Computed values

Crystal  Space group  System  Method  Remark  Result
Si2N2O  Cmc21, No. 36  pair made of a C dopant on a N site and antisite N on the O sublattice, charge +1, spin 1/2, about C1 symmetry, nucleus: Si with 1 O at 1.64 Å, 2 N at 1.70 to 1.71 Å and 1 C at 2.02 Å, 3.15 Å from the atom with the most spin  DFT-HSE06  the isotropic part lacks core polarization  principal ²⁹Si hyperfine value (smallest in size) -60.3 MHz; principal ²⁹Si hyperfine value (middle in size) -60.9 MHz; principal ²⁹Si hyperfine value (largest in size) -91.0 MHz
dried amorphous SiO2, with strained, exposed Si and 1.4 free OH per nm²  -  reaction O-H* + Si2Cl6 → O-Si(SiCl3)Cl2* + HCl (first ligand exchange; SiCl3 = trichlorosilyl), 1.45 nm² surface cell  HSE06-D3(BJ)//r²SCAN+rVV10  r2SCAN+rVV10 missed its lab check on barriers; may bind too strongly, as part of the slab is held; one patch of a glass that a learned potential made  activation barrier (from the adsorbed state) 0.98 eV